Formula & Symmetry & Functional & Result & experiment \\
\hline
NaTa2O6 & Fd-3m & MACE-MPA-0 (machine-learned potential) & shear modulus (Hill average) 55.74 GPa; Young's modulus (Hill average) 138.0 GPa; elastic constant C11 145.5 GPa; elastic constant C12 58.87 GPa; elastic constant C44 65.99 GPa; highest zone-centre vibration of the computed cell 821.5 cm⁻¹ & - \\
Fe$_{2}$Co$_{2}$Ni & C2/m, no. 12 & MEAM (force field) & shear modulus (Hill average) 88.07 GPa; Young's modulus (Hill average) 234.0 GPa; Poisson's ratio (Hill average) 0.328; longitudinal speed of sound in a polycrystal 6.420 km/s; transverse speed of sound in a polycrystal 3.246 km/s; elastic Debye temperature 480.6 K & - \\
InGa$_{4}$Al$_{3}$Sb$_{4}$As$_{4}$ & Pm, no. 6 & PET-OMat-S (machine-learned potential) & shear modulus (Hill average) 30.42 GPa; Young's modulus (Hill average) 76.06 GPa; highest zone-centre vibration of the computed cell 325.9 cm⁻¹; energy of mixing from InGa4Al3As8 and InGa4Al3Sb8 in the Pm structure 25.59 meV/atom & - \\
GeSb$_{2}$Se$_{4}$ & R3m, no. 160 & rev-vdW-DF2 & shear modulus (Hill average) 24.31 GPa; Young's modulus (Hill average) 60.24 GPa; elastic constant C11 87.47 GPa; elastic constant C12 24.64 GPa; elastic constant C13 24.15 GPa; elastic constant C33 43.94 GPa & - \\
Hg$_{3}$Cd$_{2}$SeTe$_{4}$ & Cm, no. 8 & Stillinger-Weber (force field) & shear modulus (Hill average) 17.55 GPa; Young's modulus (Hill average) 46.49 GPa; highest zone-centre vibration of the computed cell 227.1 cm⁻¹; Poisson's ratio (Hill average) 0.325; longitudinal speed of sound in a polycrystal 3.059 km/s; transverse speed of sound in a polycrystal 1.559 km/s & - \\
PdNiSi & P3m1 & SevenNet-0 (machine-learned potential) & shear modulus (Hill average) 18.76 GPa; Young's modulus (Hill average) 53.79 GPa; elastic constant C11 216.2 GPa; elastic constant C12 192.4 GPa; elastic constant C13 125.0 GPa; elastic constant C33 112.1 GPa & - \\
Sc$_{2}$AlInO$_{6}$ & R3, no. 146 & MACE-MPA-0 (machine-learned potential) & shear modulus (Hill average) 84.21 GPa; Young's modulus (Hill average) 216.5 GPa; highest zone-centre vibration of the computed cell 631.3 cm⁻¹; energy of mixing from ScInO3 and ScAlO3 in the R32 structure -5.074 meV/atom; Poisson's ratio (Hill average) 0.286; longitudinal speed of sound in a polycrystal 7.653 km/s & - \\
LiNiO$_{6}$I & P312, no. 149 & PET-MAD-S 1.6 (machine-learned potential) & shear modulus (Hill average) 38.68 GPa; Young's modulus (Hill average) 98.92 GPa; elastic constant C11 251.7 GPa; elastic constant C12 85.70 GPa; elastic constant C13 12.94 GPa; elastic constant C33 79.25 GPa & - \\
Ca$_{3}$SiGe$_{5}$ & R3, no. 146 & PET-OMat-S (machine-learned potential) & shear modulus (Hill average) 33.84 GPa; Young's modulus (Hill average) 83.31 GPa; highest zone-centre vibration of the computed cell 324.6 cm⁻¹; energy of mixing from CaGe2 and CaSi2 in the P-3m1 structure 6.018 meV/atom; Poisson's ratio (Hill average) 0.231; longitudinal speed of sound in a polycrystal 4.883 km/s & - \\
monoclinic Ge3SSeTe & Cm & DFT-PBE & shear modulus (Hill average) 20.18 GPa; Young's modulus (Hill average) 50.15 GPa; Poisson's ratio (Hill average) 0.242; longitudinal speed of sound in a polycrystal 3.411 km/s; transverse speed of sound in a polycrystal 1.989 km/s; elastic Debye temperature 225.4 K & - \\
Ga7As4Sb3 & R3 & r2SCAN+SOC & shear modulus (Hill average) 41.17 GPa; Young's modulus (Hill average) 101.5 GPa; elastic constant C11 124.4 GPa; elastic constant C12 36.19 GPa; elastic constant C13 28.64 GPa; elastic constant C33 132.6 GPa & - \\
Pb4SnS5 & C2/m & MACE-MPA-0 (machine-learned potential) & shear modulus (Hill average) 24.22 GPa; Young's modulus (Hill average) 62.63 GPa; highest zone-centre vibration of the computed cell 215.5 cm⁻¹ & - \\
AlGa2As3 & Cm & SevenNet-0+D3(BJ) (machine-learned potential) & shear modulus (Hill average) 28.95 GPa; Young's modulus (Hill average) 75.98 GPa & - \\
MgZn$_{3}$O$_{4}$ & Pm$\bar{3}$m, no. 221 & DFT-PBE & shear modulus (Hill average) 74.26 GPa; Young's modulus (Hill average) 193.4 GPa; energy of mixing from MgO and ZnO in the Fm-3m structure -4.057 meV/atom; Poisson's ratio (Hill average) 0.302; longitudinal speed of sound in a polycrystal 6.680 km/s; transverse speed of sound in a polycrystal 3.558 km/s & - \\
ZrTi4N5 & Immm & PET-MAD-S 1.6 (machine-learned potential) & shear modulus (Hill average) 147.8 GPa; Young's modulus (Hill average) 369.0 GPa; Poisson's ratio (Hill average) 0.248; longitudinal speed of sound in a polycrystal 8.733 km/s; transverse speed of sound in a polycrystal 5.052 km/s; elastic Debye temperature 771.9 K & - \\
SiSn & F-43m & rev-vdW-DF2 & shear modulus (Hill average) 36.65 GPa; Young's modulus (Hill average) 89.65 GPa; elastic constant C11 89.51 GPa; elastic constant C12 36.20 GPa; elastic constant C44 45.35 GPa; Poisson's ratio (Hill average) 0.223 & - \\
Hf$_{3}$ZrAl$_{12}$ & Amm2, no. 38 & MACE-MPA-0 (machine-learned potential) & shear modulus (Hill average) 81.03 GPa; Young's modulus (Hill average) 198.7 GPa; highest zone-centre vibration of the computed cell 380.6 cm⁻¹; energy of mixing from ZrAl3 and HfAl3 in the I4/mmm structure -0.166 meV/atom; Poisson's ratio (Hill average) 0.226; longitudinal speed of sound in a polycrystal 6.274 km/s & - \\
Na2Li2Ta3NbO12 & R3 & MACE-MPA-0 (machine-learned potential) & shear modulus (Hill average) 63.09 GPa; Young's modulus (Hill average) 155.6 GPa; elastic constant C11 185.8 GPa; elastic constant C12 41.42 GPa; elastic constant C13 56.44 GPa; elastic constant C33 196.3 GPa & - \\
MgZnRh4O8 & F-43m & DFT-PBE & shear modulus (Hill average) 56.00 GPa; Young's modulus (Hill average) 151.6 GPa; highest zone-centre vibration of the computed cell 583.9 cm⁻¹; energy of mixing from MgRh2O4 and ZnRh2O4 in the Fd-3m structure -1.674 meV/atom; Poisson's ratio (Hill average) 0.353; longitudinal speed of sound in a polycrystal 6.154 km/s & - \\
Ta$_{4}$NbC$_{5}$ & R$\bar{3}$m, no. 166 & PET-OMAD-S (machine-learned potential) & shear modulus (Hill average) 151.7 GPa; Young's modulus (Hill average) 389.3 GPa; elastic constant C11 493.6 GPa; elastic constant C12 179.5 GPa; elastic constant C13 228.2 GPa; elastic constant C33 438.1 GPa & - \\
Ba$_{2}$SrCaTi$_{4}$O$_{12}$ & I4/mmm, no. 139 & MACE-MPA-0 (machine-learned potential) & shear modulus (Hill average) 98.48 GPa; Young's modulus (Hill average) 248.5 GPa; highest zone-centre vibration of the computed cell 731.5 cm⁻¹; Poisson's ratio (Hill average) 0.262; longitudinal speed of sound in a polycrystal 7.663 km/s; transverse speed of sound in a polycrystal 4.353 km/s & - \\
Mo2Se3Te & Pmm2 & SevenNet-l3i5+D3(BJ) (machine-learned potential) & shear modulus (Hill average) 15.75 GPa; Young's modulus (Hill average) 42.32 GPa & - \\
Cd$_{4}$TeSe$_{3}$ & P$\bar{4}$3m, no. 215 & revPBE+D3(BJ) & shear modulus (Hill average) 10.69 GPa; Young's modulus (Hill average) 29.92 GPa; energy of mixing from CdTe and CdSe in the F-43m structure 8.458 meV/atom; Poisson's ratio (Hill average) 0.399; longitudinal speed of sound in a polycrystal 3.349 km/s; transverse speed of sound in a polycrystal 1.372 km/s & - \\
Be$_{3}$Zn$_{3}$Se$_{3}$TeS$_{2}$ & P31m, no. 157 & MACE-MPA-0 (machine-learned potential) & shear modulus (Hill average) 33.78 GPa; Young's modulus (Hill average) 86.63 GPa; highest zone-centre vibration of the computed cell 484.3 cm⁻¹; Poisson's ratio (Hill average) 0.282; longitudinal speed of sound in a polycrystal 5.018 km/s; transverse speed of sound in a polycrystal 2.763 km/s & - \\
HfNb$_{2}$TiC$_{4}$ & C2/m, no. 12 & SevenNet-l3i5 (machine-learned potential) & shear modulus (Hill average) 168.1 GPa; Young's modulus (Hill average) 413.3 GPa; Poisson's ratio (Hill average) 0.229; longitudinal speed of sound in a polycrystal 7.565 km/s; transverse speed of sound in a polycrystal 4.484 km/s; elastic Debye temperature 656.5 K & - \\
SnPb2Si & P3m1 & PET-OMAD-S (machine-learned potential) & shear modulus (Hill average) 16.89 GPa; Young's modulus (Hill average) 44.16 GPa; elastic constant C11 60.21 GPa; elastic constant C12 29.93 GPa; elastic constant C13 21.64 GPa; elastic constant C33 77.80 GPa & - \\
GeSi$_{13}$ & R3m, no. 160 & SevenNet-0 (machine-learned potential) & shear modulus (Hill average) 47.23 GPa; Young's modulus (Hill average) 121.2 GPa; elastic constant C11 160.3 GPa; elastic constant C12 62.27 GPa; elastic constant C13 57.28 GPa; elastic constant C33 161.8 GPa & - \\
In$_{2}$SbP & P3m1, no. 156 & r2SCAN+rVV10 & shear modulus (Hill average) 24.94 GPa; Young's modulus (Hill average) 64.96 GPa; elastic constant C11 89.15 GPa; elastic constant C12 40.94 GPa; elastic constant C13 30.21 GPa; elastic constant C33 112.2 GPa & - \\
La9Pd4Pt2 & P1 & SevenNet-l3i5 (machine-learned potential) & shear modulus (Hill average) 5.01 GPa; Young's modulus (Hill average) 14.52 GPa; highest zone-centre vibration of the computed cell 115.5 cm⁻¹; energy of mixing from La3Pt2 and La3Pd2 in the R-3 structure -2.190 meV/atom; Poisson's ratio (Hill average) 0.447; longitudinal speed of sound in a polycrystal 2.554 km/s & - \\
WMoSi$_{4}$ & P2, no. 3 & DFT-PBE & shear modulus (Hill average) 149.3 GPa; Young's modulus (Hill average) 363.4 GPa; Poisson's ratio (Hill average) 0.217 & - \\
TiTaS$_{2}$ & Imm2, no. 44 & PET-MAD-S 1.6 (machine-learned potential) & shear modulus (Hill average) 90.07 GPa; Young's modulus (Hill average) 226.7 GPa; Poisson's ratio (Hill average) 0.259; longitudinal speed of sound in a polycrystal 5.862 km/s; transverse speed of sound in a polycrystal 3.344 km/s; elastic Debye temperature 447.7 K & - \\
zinc-blende ZnO & - & MACE-MPA-0 (machine-learned potential) & shear modulus (Hill average) 41.40 GPa; Young's modulus (Hill average) 112.2 GPa; elastic constant C11 157.8 GPa; elastic constant C12 115.2 GPa; elastic constant C44 64.55 GPa; Poisson's ratio (Hill average) 0.355 & ZnO (P63mc): Young's modulus = 123 GPa (298 K, isotropic average from single-crystal elastic constants), Poisson's ratio = 0.35; ZnO (zincite, P63mc): shear modulus = 46.3 GPa (298 K, isotropic average, constant electric field) \\